PBEsol on HSE06 geometries predicts that a Ti_Si-N_i pair in 4H-SiC (4H polytype, charge 0, spin 1/2, on the quasi-cubic site of Si, about Cs symmetry, nucleus: C with 4 Si at 1.85 to 1.90 Å, 2.56 Å from the atom with the most spin, mean of 2 alike) has an isotropic ¹³C hyperfine coupling a of 17.1 MHz, an axial ¹³C hyperfine coupling b (A∥ = a + 2b) of 3.60 MHz and a net spin on the atom (in its Voronoi cell) of 0.033 electrons.
r2SCAN on HSE06 geometries predicts that a Ge_C-V_C pair in C [Fd-3m] (charge +1, spin 1/2, about C2h symmetry, nucleus: C with 3 C at 1.51 to 1.53 Å and 1 Ge at 2.02 Å, with the most spin, mean of 2 alike) (remark: in a test radical the isotropic part was over 25% off the all-electron value) has an isotropic ¹³C hyperfine coupling a of 88.6 MHz and an axial ¹³C hyperfine coupling b (A∥ = a + 2b) of 25.4 MHz.